{"formula": "InAlGa4N6", "sg": "Cmmm, no. 65", "case": "+1.6% [001] uniaxial strain", "xc": "PET-OMat-S (machine-learned potential)", "remark": "without LO-TO splitting", "ω_max(Γ) [cm⁻¹]": 656}